theta-Al2O3 (space group C2/m), N on O's site next to a vacancy of Al, charge 0, spin 1, on the Al site with 4 O at a mean 1.77 Å and the O site with 3 Al at a mean 1.83 Å, about Cs symmetry, nucleus: Al with 6 O at 1.89 to 1.98 Å, part of the defect, 3.75 Å from the atom with the most spin / HSE06 (remark: the isotropic part lacks core polarization) / principal ²⁷Al hyperfine value (smallest in size) -0.41 MHz / principal ²⁷Al hyperfine value (middle in size) -0.45 MHz / principal ²⁷Al hyperfine value (largest in size) 0.65 MHz
amorphous In-Ga oxide (In:Ga = 3:1), O atom (of those within 4 Å) whose 1s level changes most at an O vacancy (charge +2) / r²SCAN with a full core hole (remark: such values missed their lab check; a learned potential made the glass; some sites aren't minima in HSE06; some sites include a lasting rearrangement of the glass) / shift of the onset of the O K-edge absorption (relative to the same atom without the defect, mean over the 6 sites where it's bonded to 3 In) -0.45 eV / shift of the onset of the O K-edge absorption (relative to the same atom without the defect, mean over the 6 sites where it's bonded to 3 In and 1 Ga) 0.01 eV / shift of the onset of the O K-edge absorption (relative to the same atom without the defect, mean over the 8 sites where it's bonded to 4 In) -0.13 eV / shift of the centroid of the O K-edge absorption (relative to the same atom without the defect, mean over 35 sites) -0.10 eV / shift of the centroid of the O K-edge absorption (relative to the same atom without the defect, lowest of 35 sites) -0.66 eV / shift of the centroid of the O K-edge absorption (relative to the same atom without the defect, highest of 35 sites) 0.50 eV
pristine β-Si3N4(0001), surface Si atom (bonded to 3 N, and to O of the adsorbate; 0.3 Å below the adsorbate-free surface's top heavy atom; Si-N 1.61 to 1.81 Å, Si-adsorbate O 1.78 Å) beside intact adsorbed CO2, at a coverage of 0.67/nm² / PBEsol ΔSCF on r²SCAN+rVV10 geometries (remark: its lab check passed, but had no case like this; the surface is metastable, as it has a lower form) / core-level Si 2p3/2 binding energy (from the vacuum level of the adsorbate-free surface, calibrated to one measured line) 107.21 eV / core-level Si 2p3/2 binding-energy shift (relative to the substrate's own line) 0.49 eV
W(NtBu)2(NMe2)2 adsorbed on bare GaAs(110), adsorbed as the whole molecule, 0.55 per square nanometre / r²SCAN+rVV10 (remark: this method missed its lab check) / adsorption energy (negative if bound) -1.46 eV
tetragonal ZrO2:Mg,Ta (P42/nmc, 6.25% Mg and 12.5% Ta relative to all cations), stress-free, Zr26Ta4Mg2O64 SQS supercell, one configuration / HSE06 (remark: the same calculation in r2SCAN+rVV10 missed its lab check; the tetragonal cell is distorted, and is tetragonal only on average) / mean static permittivity (at fixed strain) 49.4 / lowest principal static permittivity (at fixed strain) 19.5 / middle principal static permittivity (at fixed strain) 56.6 / highest principal static permittivity (at fixed strain) 72.0
the reaction Zr(N(CH3)2)3(Cp)* + H* → Zr(N(CH3)2)3* + CpH* on Si-terminated ZrSi2(021) (axes c < a < b) / optB88-vdW//rev-vdW-DF2 (remark: this method puts whole depositions too far uphill) / reaction energy (each species adsorbed separately) -0.41 eV
Ir(111), with a quarter layer of O in fcc hollows (2×2), recoil ejection of IrO from the surface, outward-normal kick to the whole IrO group incl. shared ligands, 9 Ir-Ir and 2 O-Ir bonds to the surface, Ir 1.22 Å below the highest atom, 1.02 nm² cell, 0 K, single trajectory at 9.908 eV recoil / r²SCAN molecular dynamics / kinetic energy of the IrO along the normal (at 17.04 fs) 8.59 eV / kinetic energy of the IrO along the normal (at 38.04 fs) 6.62 eV / kinetic energy of the IrO along the normal (at 59.04 fs) 4.71 eV / kinetic energy of the IrO along the normal (at 83.04 fs) 3.60 eV / kinetic energy of the IrO along the normal (at 115.93 fs) 2.18 eV / kinetic energy of the IrO along the normal (at 154.93 fs) 1.28 eV
ordered In0.125Al0.875N (space group No. 8), interstitial Pd (Pd_i), chemically ordered alloy, elemental reservoirs (Δμi = 0 for all species) / HSE06 (remark: a lower state may be missing; a hybrid suits this metal reservoir poorly; not checked against measurements) / formation energy with Fermi level in mid gap 4.99 eV / most stable charge with Fermi level in mid gap 0.00 e / formation energy with Fermi level at valence band top (charge +3) 2.12 eV / formation energy with Fermi level at valence band top (charge +2) 2.37 eV / formation energy with Fermi level at valence band top (charge +1) 3.44 eV / formation energy with Fermi level at valence band top (charge 0) 4.99 eV
m-ZrO2, C dopant on an O site complexed with an Y dopant on a Zr site (C_O–Y_Zr), charge 0, spin 1/2, on the O site with 3 Zr at a mean 2.09 Å, about C1 symmetry, nucleus: Zr with 6 O at 2.09 to 2.31 Å and 1 C at 2.25 Å, 2.25 Å from the atom with the most spin / HSE06 / quadrupole coupling eQVzz/h of ⁹¹Zr -28.8 MHz / field-gradient asymmetry η 0.27 / net spin on the atom (in its Voronoi cell) 0.016 electrons / net s spin on the atom (in its PAW sphere) -0.001 electrons / net d spin on the atom (in its PAW sphere) 0.007 electrons / net f spin on the atom (in its PAW sphere) 0.001 electrons
gaseous La(iPrCp)2, name: bis(isopropylcyclopentadienyl)lanthanum / binary-encounter-Bethe (BEB) theory on G0W0 levels//ωB97X-D3(BJ) (remark: not checked against measurements) / electron-impact ionization rate coefficient (Maxwellian electrons, kT = 2 eV) 7.3e-15 m³/s / electron-impact ionization rate coefficient (Maxwellian electrons, kT = 3 eV) 2.8e-14 m³/s / electron-impact ionization rate coefficient (Maxwellian electrons, kT = 5 eV) 1.1e-13 m³/s / electron-impact ionization rate coefficient (Maxwellian electrons, kT = 10 eV) 4.3e-13 m³/s
amorphous indium zinc oxide with an atomic In:Zn ratio of 2:1, Zn atom (bonded to 4 O; 3.92 Å from the defect) at interstitial H (charge +1; as a hydroxyl; nearest metals Zn at 2.4 Å, Zn at 2.5 Å, Zn at 2.5 Å, In at 2.8 Å and Zn at 2.9 Å) / LAK on r²SCAN geometries (remark: such values missed their lab check; a learned potential made the glass) / quadrupole coupling C_Q of ⁶⁷Zn 13.8 MHz
Si–H bond scission by NH2O⁻(aq) in the SiGe model cluster SiH(GeH3)2–H, 3 extra explicit H2O, [etchant] = 1 M, associative pathway / PBE0-D3(BJ)/SMD//B3LYP-D4 (remark: this method missed its lab check; no saddle was found, so a constrained structure stands in for it) / Gibbs energy of the first transition state relative to the separated reactants (Si-O forms, 25 °C) 29.9 kJ/mol